First-principles data

1. MgZrZn [P4/nmm]: r2SCAN meta-GGA crystallographic density Dx 5.139 g/cm³, average nearest-neighbor distance 2.849 angstrom, lattice constant a 3.136 angstrom, lattice parameter c 11.89 angstrom, mean Zr-site bond distance (CN = 13) 3.144 angstrom
2. tetragonal Sr2Fe2OS2Cl2 [I4/mmm]: r2SCAN meta-GGA crystallographic density Dx 4.173 g/cm³, average nearest-neighbor distance 2.569 angstrom, lattice constant a 4.236 angstrom, lattice parameter c 19.42 angstrom, mean Cl-site bond distance (CN = 4) 2.860 angstrom
3. cubic Y2Ir6B [Fm-3m]: r2SCAN meta-GGA crystallographic density Dx 16.15 g/cm³, average nearest-neighbor distance 2.295 angstrom, lattice constant a 8.203 angstrom, Ir-site bond distance averaged over the first neighbor shell 2.121 angstrom
4. triclinic Cu4Sn2S2Te3Se [P1]: r2SCAN meta-GGA crystallographic density Dx 5.696 g/cm³, average nearest-neighbor distance 2.405 angstrom, lattice constant a 6.783 angstrom, unit-cell edge length b 7.064 angstrom, lattice parameter c 7.112 angstrom, avg. distance from Se to its 4 NNs 2.473 angstrom
5. trigonal BaInSiH [P3m1]: HSE06 hybrid DFT crystallographic density Dx 5.017 g/cm³, average nearest-neighbor distance 2.304 angstrom, lattice constant a 4.492 angstrom, lattice parameter c 5.328 angstrom, mean Si-site bond distance (CN = 3) 2.649 angstrom
6. trigonal Sc3NiPt2 [P-3m1]: GGA-PBEsol crystallographic density Dx 9.659 g/cm³, average nearest-neighbor distance 2.747 angstrom, lattice constant a 4.550 angstrom, lattice parameter c 5.597 angstrom, avg. distance from Ni to its 8 NNs 2.784 angstrom, avg. distance from Pt to its 8 NNs 2.794 angstrom
7. Pt2CuAl [Fm-3m]: r2SCAN meta-GGA crystallographic density Dx 14.49 g/cm³, average nearest-neighbor distance 2.615 angstrom, lattice constant a 6.040 angstrom, shortest Pt nearest-neighbor distance 2.615 angstrom
8. Cs2Zn3Zr2S8 [P-1]: r2SCAN meta-GGA crystallographic density Dx 3.638 g/cm³, average nearest-neighbor distance 2.502 angstrom, lattice constant a 6.846 angstrom, unit-cell edge length b 7.336 angstrom, lattice parameter c 9.273 angstrom, Zn-site bond distance averaged over the first neighbor shell 2.353 angstrom